First-principles data

At the r2SCAN+rVV10 level, C₆H₄ClN₃O₅ [P2₁/c, No. 14] shows a mean Bader basin volume (C) of 8.4 Å³, a mean Bader basin volume (H) of 5.6 Å³, a mean Bader basin volume (O) of 15.6 Å³, a mean Bader basin volume (N) of 9.4 Å³ and a mean Bader basin volume (Cl) of 28.6 Å³.